Simulation summary

compound	space group	system	method	remark	result
rhombohedral Al₅Mo	No. 167	Al on Mo's site paired with one Mo vacancy	r2SCAN	this method missed its lab check on diffusion in compounds; uses lower magnetic states in which it wasn't relaxed	effective defect formation energy in the stoichiometric compound at 300 °C 2.08 eV
orthorhombic Rh₂Si	No. 62	Rh-Si divacancy	RPBE	the same calculation in r2SCAN missed its lab check on diffusion in compounds	effective defect formation energy in the stoichiometric compound at 300 °C 2.52 eV
AuAl2	Fm-3m	Au on Al's site paired with one Al vacancy	r2SCAN	this method missed its lab check on diffusion in compounds	effective defect formation energy in the stoichiometric compound at 300 °C 2.92 eV
adsorbed Ca atom on the Ca termination of C15 Al₂Ca(311)	-	lowest-energy termination, no surface reconstruction	r2SCAN	not checked against measurements; uses lower magnetic states in which it wasn't relaxed; this ideal face wouldn't be stable in equilibrium	E_form^eff (T = 300 °C, vs. bulk crystal at exact stoichiometry) 0.32 eV